Simulation summary

N-type carriers in GeSi2S6 [#15] was studied in HSE06+SOC, where its thermoelectric power at 600 K and a carrier density of 1e+18 cm⁻³ equals -591 μV/K, its thermoelectric power at 600 K and a carrier density of 1e+19 cm⁻³ equals -396 μV/K, its thermoelectric power at 600 K and a carrier density of 1e+20 cm⁻³ equals -223 μV/K and its thermoelectric power at 600 K and a carrier density of 1e+21 cm⁻³ equals -95 μV/K.
Within r2SCAN, Na2Zn2O3 [P43212] (at 300 K) is found to have a lattice thermal conductivity along the a axis of 3.7 W/(m K), a LTC along the b-axis of 3.7 W/(m K) and a lattice part of the thermal conductivity along c of 3.6 W/(m K).
Within r2SCAN, KCu(CO3)F [Pmc21] is found to have an rms atomic displacement of potassium per Cartesian direction at 298 K of 0.127 Å, an rms atomic displacement of copper per Cartesian direction at 298 K of 0.096 Å, an rms atomic displacement of carbon per Cartesian direction at 298 K of 0.097 Å, an rms atomic displacement of oxygen per Cartesian direction at 298 K of 0.118 Å and an rms atomic displacement of fluorine per Cartesian direction at 298 K of 0.146 Å.
Rb2PaF7 [#15] was studied in r2SCAN, where its maximum phonon wavenumber equals 543 cm-1, its centroid of the phonon DOS equals 216 cm-1, its Debye temperature from the mean lattice vibrational frequency equals 414 K, its widest gap in the phonon density of states equals 19 cm-1, its vibrational zero-point energy equals 40.1 meV per atom and its heat capacity per unit mass at constant volume and 298 K equals 0.416 J/g·K.
Holes in rhombohedral BaCeO3 [R-3c] was studied in r2SCAN+SOC, where its thermoelectric power at 900 K and a carrier density of 1e+18 cm⁻³ equals 777 μV/K, its thermoelectric power at 900 K and a carrier density of 1e+19 cm⁻³ equals 579 μV/K, its thermoelectric power at 900 K and a carrier density of 1e+20 cm⁻³ equals 384 μV/K and its thermoelectric power at 900 K and a carrier density of 1e+21 cm⁻³ equals 210 μV/K.
Within r2SCAN+SOC, CaAgP [#189] (remark: The undoped crystal's own electrons and holes change the coefficient by 10 μV/K or more up to 10¹⁸ per cm³ at 300 K, up to 10¹⁹ at 600 K and up to 10¹⁹ at 900 K, and the second set's often at heavier doping and lower temperature too. Those values hang on the gap, and on giving electrons and holes the same relaxation time. r2SCAN usually makes a gap too narrow. HSE06 gives these bands a gap of 0.18 eV) is found to have a carrier concentration n = p in the undoped material at 300 K of 1.3e+18 cm^-3, a carrier concentration n = p in the undoped material at 600 K of 4.3e+18 cm^-3 and a carrier concentration n = p in the undoped material at 900 K of 9e+18 cm^-3.
Within r2SCAN+SOC, n-type carriers in BiTa7O19 [#188] (remark: The electrons are so heavy that they may hop rather than move in bands, which the calculation assumes) is found to have a thermoelectric power at 300 K and a carrier density of 1e+18 cm⁻³ of -642 μV/K, a thermoelectric power at 300 K and a carrier density of 1e+19 cm⁻³ of -444 μV/K, a thermoelectric power at 300 K and a carrier density of 1e+20 cm⁻³ of -246 μV/K and a thermoelectric power at 300 K and a carrier density of 1e+21 cm⁻³ of -54 μV/K.
Within r2SCAN+U and HSE06, CsK2Fe3(P2O7)2Cl [#2] is found to have a wavenumber ν̃ of the most intense IR line of 1077 cm-1, an IR intensity of the most intense mode of 2152 km/mol, a summed IR intensity ΣI_IR of 14308 km/mol and a highest LO frequency of the IR-active modes of 1249 cm-1.
Within r2SCAN+rVV10, BiIn2GaS6 [#11] (calculated at 300 K) is found to have a phonon frequency below which 50% of the heat is carried of 35 cm-1 and a phonon frequency below which 90% of the heat is carried of 117 cm-1.
Holes in Ca2TiO4 [Pnma] was studied in HSE06+SOC, where its thermoelectric power at 900 K and a carrier density of 1e+18 cm⁻³ equals 796 μV/K, its thermoelectric power at 900 K and a carrier density of 1e+19 cm⁻³ equals 598 μV/K, its thermoelectric power at 900 K and a carrier density of 1e+20 cm⁻³ equals 399 μV/K and its thermoelectric power at 900 K and a carrier density of 1e+21 cm⁻³ equals 205 μV/K.
Within r2SCAN, LiHo3Ge2O8F2 [#15] is found to have a phonon free energy F_ph(50 K) of 64 meV per atom, a phonon free energy F_ph(100 K) of 63 meV per atom, a phonon free energy F_ph(200 K) of 53 meV per atom, a phonon free energy F_ph(298 K) of 35 meV per atom, a phonon free energy F_ph(600 K) of -56 meV per atom and a phonon free energy F_ph(1000 K) of -232 meV per atom.
The O 1s core level of β-vanadium(V) oxide [#11] (reference: IrO2, in space group 136) was studied in r2SCAN, where its core-electron binding energy (CEBE) measured from the VB top equals 527.82 eV, its BE shift equals -2.18 eV, its initial-state shift equals -2.96 eV and its final-state contribution to the core-level shift equals 0.78 eV.